Calculations on Al2Rh4NiFe(101) (P4/mmm) (half a plane of Rh termination above FeNi) with r2SCAN meta-GGA yield a work function Φ of 4.31 eV.

Calculations on Zn on Ag's site in Ag2ZnSiS4 (Pc) (site 2a at 0.23 0.32 0.75, in the growth that favours it most) with r2SCAN with HSE06 band edges yield a formation energy at the VBM for charge state +1 of -0.79 eV and a formation energy at the VBM for charge state -1 of 5.03 eV.

With r2SCAN+rVV10, we obtain for AgHg2AlSe4 (I-42m) a ΔH_f of -0.47 eV atom⁻¹.

Calculations on a disordered solid solution of MgSi0.25Ge0.75N2 (Pna21) with r2SCAN meta-GGA yield an average silicon–nitrogen nearest-neighbour (NN) separation of 1.76 Å and an average germanium–nitrogen nearest-neighbour (NN) separation of 1.86 Å.